First-principles data

Compound	Space group	Case	Method	Bulk modulus [GPa]
KBaSb	P63/mmc, no. 194	-	r2SCAN	24
NaAgCdSe2	P3m1, no. 156	-	PET-OMAD-S (machine-learned potential)	35
V4MoWMnFe	Pm, no. 6	(2,2) superlattice	SevenNet-0 (machine-learned potential)	220
SrPt2SnSi	P4/nmm, no. 129	-	PET-MAD-S 1.6 (machine-learned potential)	106
Tl2Ag2SeS	P4mm, no. 99	(1,1) superlattice	PET-OMat-S (machine-learned potential)	24
Cs2AuCuTe2	C2/m, no. 12	-	PBEsol	13
Co2Cu2NiAg	Cm	2 + 2 superlattice	EAM (force field)	126
Ca4Cu3Ag3Ga2	R-3m, no. 166	(1,1) superlattice	PET-OMat-S (machine-learned potential)	57
Hf4V	C2/m, no. 12	-	MACE-MPA-0 (machine-learned potential)	103
Co4PtNi	P6/mmm	-	EAM (force field)	208
Mo2SiGe3	Amm2, no. 38	-	r2SCAN	186
Al2AsP	P-3m1, no. 164	(2,2) superlattice	PET-MAD-S 1.6 (machine-learned potential)	96